Compound, Symmetry, System, Functional, Result
perovskite YVO3, "Pnma, orthorhombic", -, r2SCAN+U, density 5.53 g/cm³; energy above competing phases -48 meV/atom
Sc7ZrMo12O48, P1, -, r2SCAN, volume 18 Å³ per atom
Lu2Cu2O5, Pna21, -, "HSE06 (on a learned potential's structures, which DFT didn't relax again where its forces were small, with any size correction from that potential's own relaxations, and in HSE06's lattice)", "migration barrier for Cu by vacancies along the easiest path, by HSE06 1.35 eV"
Hf3Os, "Immm, orthorhombic", (112)-oriented surface, r2SCAN, work function 4.2 eV
BaCu3Sb2, "C2/m, monoclinic", (20-5)-oriented surface, r2SCAN, surface energy 0.7 J/m²
Ti4TcMn, "Pmmn, orthorhombic", -, r2SCAN, elongation of the equilibrium shape 1.03; flatness of the equilibrium shape 1.006; mean surface energy of the equilibrium shape 2.10 J/m²; formation energy of a 5 nm particle 0.029 eV per atom; sphericity of the equilibrium shape 0.94
Sr2Au2Hg, "P4/mbm, tetragonal", -, r2SCAN+rVV10, elongation of the equilibrium shape 1.01; flatness of the equilibrium shape 1; share of the equilibrium shape on its main form of face 39 %; mean surface energy of the equilibrium shape 0.71 J/m²; formation energy of a 5 nm particle -0.549 eV per atom; sphericity of the equilibrium shape 0.95
TiTa3Si2, "Fmm2, orthorhombic", (131)-oriented surface, r2SCAN, surface energy 2.6 J/m²